Simulation summary

| crystal | space group | functional | remark | alloy formation enthalpy from the P63mc parent compounds CdSe and CdS [meV per atom] |
|---|---|---|---|---|
| Cd4SeS3 | Cm | vdW-DF-cx | doubtful: it includes the strain energy of another functional's geometry | 4.828 |
| Cd2SeS | Cm | Stillinger-Weber (force field) | - | 5.616 |